Crystal; Case; Functional; Remark; Indium 3d core-level binding energy minus its mean value in the film without defects [eV]
amorphous InGaZnO4 with a low mass density of 4.75 g cm⁻³; "In atom (with a share of the trapped electrons; neighbours O at 2.14, 2.19, 2.19 and 2.36 Å; nearest metal Ga at 2.74 Å; 3.66 Å from the defect) at interstitial H (charge -1; as a hydroxyl; nearest metals In at 2.7 Å, In at 2.8 Å, In at 2.8 Å, Ga at 2.8 Å and Ga at 2.9 Å)"; HSE06 ΔSCF on r2SCAN geometries; "not checked against measurements; a learned potential made the glass; it may ionize in a larger cell; metals trap two of the electrons, and in HSE06 such forms are almost never as stable as charge +1; includes a lasting rearrangement of the glass; without the cell's charged background, about 0.2 eV higher per unit of positive charge"; -0.58